DFT results

Task: estimate the PBEsol result for Ca7As3O2 in I4/mmm.
Answer: lowest optical phonon at the zone centre (negative if imaginary) 65.39 cm⁻¹

Task: estimate the MACE-MPA-0 (machine-learned potential) result for Sr2CoH5 in I4mm.
Answer: lowest optical phonon at the zone centre (negative if imaginary) 129.6 cm⁻¹

Q: What does GFN1-xTB (tight binding) give for Pd8Ag in I4/mmm?
A: The lowest optical phonon at the zone centre (negative if imaginary) is 95.40 cm⁻¹.

Task: estimate the PBEsol result for Ag2PtI3Br in Amm2.
Answer: lowest optical phonon at the zone centre (negative if imaginary) -65.12 cm⁻¹

Task: estimate the r2SCAN+D3(BJ) result for C18H10Cl2As2O4 in P21/c.
Answer: lowest optical phonon at the zone centre (negative if imaginary) 27.30 cm⁻¹

Task: estimate the r²SCAN result for HfW3C2N2 in R-3m.
Answer: lowest optical phonon at the zone centre (negative if imaginary) -40.41 cm⁻¹

Task: estimate the PET-OMat-S (machine-learned potential) result for TiAg4Cu5 in P3m1.
Answer: lowest optical phonon at the zone centre (negative if imaginary) 23.20 cm⁻¹

Q: What does PET-MAD-S 1.6 (machine-learned potential) give for CdPt4PdSb in P4/mmm?
A: The lowest optical phonon at the zone centre (negative if imaginary) is 64.88 cm⁻¹.

Q: What does PBEsol give for Ca3YTe4 in Cmmm?
A: The lowest optical phonon at the zone centre (negative if imaginary) is 55.68 cm⁻¹.

Task: estimate the LDA result for AsCl3 (arsenic(III) chloride) in R-3 (8 GPa) (remark: doubtful: this method may have relaxed the cell to another structure than the given one).
Answer: lowest optical phonon at the zone centre (negative if imaginary) 80.94 cm⁻¹

Task: estimate the EAM (force field) result for TaWCo6 in I4mm.
Answer: lowest optical phonon at the zone centre (negative if imaginary) 107.8 cm⁻¹

Q: What does PBEsol give for RbAuSe in Cmcm (-2% (001) biaxial strain)?
A: The lowest optical phonon at the zone centre (negative if imaginary) is 10.79 cm⁻¹, the mean electronic relative permittivity is 4.965 and the long-wavelength refractive index (mean over directions) is 2.228.

Q: What does HSE06+D3(BJ) give for CBr2OS in P21/c?
A: The lowest optical phonon at the zone centre (negative if imaginary) is 29.43 cm⁻¹.

Task: estimate the GAM result for UNi5 in F-43m (+1% biaxial strain in the (001) plane).
Answer: lowest optical phonon at the zone centre (negative if imaginary) 105.6 cm⁻¹

Q: What does r²SCAN give for CoCu3 in Cmmm?
A: The lowest optical phonon at the zone centre (negative if imaginary) is 115.0 cm⁻¹.

Task: estimate the MACE-MPA-0 (machine-learned potential) result for Hf2Ti2C3 in C2/m.
Answer: lowest optical phonon at the zone centre (negative if imaginary) 125.7 cm⁻¹

Task: estimate the HSE06+D3(BJ) result for C10H4Br4N2 in Cc (remark: doubtful: the cell isn't fully relaxed).
Answer: lowest optical phonon at the zone centre (negative if imaginary) 29.61 cm⁻¹

Q: What does HSE06 give for Ag6ZnGa in P4/mmm?
A: The lowest optical phonon at the zone centre (negative if imaginary) is 67.71 cm⁻¹.

Task: estimate the GAM result for InSbS2 in P4/mmm.
Answer: lowest optical phonon at the zone centre (negative if imaginary) -190.9 cm⁻¹

Q: What does PET-OMat-S (machine-learned potential) give for MoCrW in P-4m2?
A: The lowest optical phonon at the zone centre (negative if imaginary) is 65.68 cm⁻¹.

Task: estimate the r²SCAN result for Ni4Zn3 in I4/mmm.
Answer: lowest optical phonon at the zone centre (negative if imaginary) 71.92 cm⁻¹

Task: estimate the PET-MAD-S 1.6+D3(BJ) (machine-learned potential) result for C5H4N2O3S2 in P-1 (1.5 GPa) (remark: doubtful: it relaxed to a cell whose proportions differ from the given one's by over 8%).
Answer: lowest optical phonon at the zone centre (negative if imaginary) 72.47 cm⁻¹

Task: estimate the PET-OMat-S (machine-learned potential) result for SrMgSi4 in P6/mmm.
Answer: lowest optical phonon at the zone centre (negative if imaginary) 102.1 cm⁻¹

Q: What does PBEsol give for UIr3B2 in P6/mmm?
A: The lowest optical phonon at the zone centre (negative if imaginary) is 76.97 cm⁻¹.

Task: estimate the PET-OMat-S (machine-learned potential) result for Mn5Co3B8 in Cm.
Answer: lowest optical phonon at the zone centre (negative if imaginary) 140.2 cm⁻¹

Q: What does PBEsol give for ZrCo3 in Pm-3m?
A: The lowest optical phonon at the zone centre (negative if imaginary) is 130.0 cm⁻¹.

Q: What does PET-OMAD-S (machine-learned potential) give for MgTiCu4 in F-43m?
A: The lowest optical phonon at the zone centre (negative if imaginary) is 91.31 cm⁻¹.

Q: What does optB88-vdW give for rutile magnesium fluoride in P42/mnm (-3% (001) biaxial strain) (remark: doubtful: the differences between the cells may be largely numerical noise or rounding)?
A: The lowest optical phonon at the zone centre (negative if imaginary) is -74.42 cm⁻¹.

Task: estimate the PET-MAD-S 1.6 (machine-learned potential) result for RbIBr6 in R-3m.
Answer: lowest optical phonon at the zone centre (negative if imaginary) -55.55 cm⁻¹

Q: What does PBEsol give for Nb4W2CoPt in R-3m?
A: The lowest optical phonon at the zone centre (negative if imaginary) is 82.06 cm⁻¹.

Task: estimate the rVV10 result for C10H20MgO12 in P-1 (1 GPa).
Answer: lowest optical phonon at the zone centre (negative if imaginary) 64.29 cm⁻¹

Task: estimate the PET-OMAD-S (machine-learned potential) result for Ba2BiBr in R-3m.
Answer: lowest optical phonon at the zone centre (negative if imaginary) 61.58 cm⁻¹